Simulation summary

monoclinic HfO2 (space group P21/c), interstitial Ti, net spin 1 μB at charge +3 and 0 μB at charge +2 | HISS (remark: the spin is unsure; a lower electronic state was found) | configuration coordinate displacement ΔQ for the +3/+2 transition: 2.87 amu^½ Å | largest shift in atomic position between the relaxed +3 and +2 charge states: 0.17 Å
Si, Zn interstitial, M_tot = 0 μ_B at q = +2, M_tot = 1 μ_B at q = +1 | DD-r2SCAN | configuration coordinate displacement ΔQ for the +2/+1 transition: 0.29 amu^½ Å | largest shift in atomic position between the relaxed +2 and +1 charge states: 0.01 Å
beta-Si3N4, N-on-Si antisite, M_tot = 1 μ_B at q = -4, M_tot = 0 μ_B at q = -5 | DD-r2SCAN (remark: one charge is never the lowest (negative U); the same atoms are lower as another defect; an unsure charge correction) | configuration coordinate displacement ΔQ for the -4/-5 transition: 3.44 amu^½ Å | largest shift in atomic position between the relaxed -4 and -5 charge states: 0.58 Å
4H-SiC, Be-on-Si substitution complexed with a H interstitial, k-type Si site, M = 1 μB (q = 0), M = 0 μB (q = -1), metastable structure at q = -1 | DD-r2SCAN | configuration coordinate displacement ΔQ for the 0/-1 transition: 0.88 amu^½ Å | largest shift in atomic position between the relaxed 0 and -1 charge states: 0.17 Å